Calculated properties

crystal & symmetry & method & longitudinal speed of sound in a polycrystal [km/s] & transverse speed of sound in a polycrystal [km/s] & elastic Debye temperature [K] \\
\hline
TaSi3Ge4 & P-43m & BEEF-vdW & 4.569 & 2.317 & 270.0 \\